Computed values

Task: estimate the SCAN+rVV10 result for C42H24N16Te2 [P-1].
Answer: cell volume per atom 11.6 A^3/atom

Q: What does r2SCAN meta-GGA give for the Mg-Zr compound MgZr8 [P6/mmm]?
A: The D(E) averaged from about 0.2 eV below to about 0.2 eV above EF is 0.838 states/eV per atom.